Computed values

| Crystal | Space group | Theory | zz component of the Zr electric-field-gradient tensor in its principal axis system [×10²¹ V/m²] | Electric field gradient asymmetry η at the zirconium nucleus | Absolute value of the nuclear quadrupole coupling constant of zirconium [MHz] | Position of the highest-frequency peak in the zirconium NQR spectrum [MHz] | zz component of the Te electric-field-gradient tensor in its principal axis system [×10²¹ V/m²] | Electric field gradient asymmetry η at the tellurium nucleus |
|---|---|---|---|---|---|---|---|---|
| SSeTeZr | P2$_1$/m | r²SCAN+rVV10 | 2.90 | 0.68 | 12.3 | 3.44 | 80.0 | 0.03 |